Calculated properties

Formula & Symmetry & Case & measured & Functional & Remark & Result \\
\hline
monoclinic ordered Hg$_{0.625}$Zn$_{0.375}$S$_{0.5}$Se$_{0.5}$ & Cm & - & - & revTPSS & doubtful: it includes the strain energy of another functional's geometry & energy of formation -0.29 eV per atom \\
PtIrNi2Si4 & Pm & - & - & DFT (LDA) & - & density of states within about 0.2 eV of the Fermi level 0.266 states/eV per atom \\
cubic Ba$_2$ZrPbO$_6$ & Fm$\bar{3}$m & - & - & WC & - & calculated band gap 2.28 eV \\
cubic SrZrO$_3$ & Pm$\bar{3}$m & using the SrTiO$_3$ cell parameters & - & DFT-PBEsol & without LO-TO splitting & top optical phonon 839 cm⁻¹ \\
tetragonal BaAgTeF & P4/nmm & - & - & DFT-PBEsol & - & energy of formation -2.00 eV per atom \\
rhombohedral AuLi$_5$Cl$_6$ & R3 & - & - & PET-OMat-S (machine-learned potential) & - & volume 21.9 Å³ per atom \\
cubic ZrO$_2$ & - & - & ZrO2 (monoclinic, P21/c): highest zone-centre phonon = 757 cm⁻¹ (highest Raman-active mode, Raman spectroscopy) & DFT-PBE & without LO-TO splitting & top optical phonon 549 cm⁻¹ \\
monoclinic Mg$_2$HfSiO$_6$ & Cc & - & - & DFT-PBEsol & - & mean distance from the Hf site to its 4 nearest neighbours 1.992 Å \\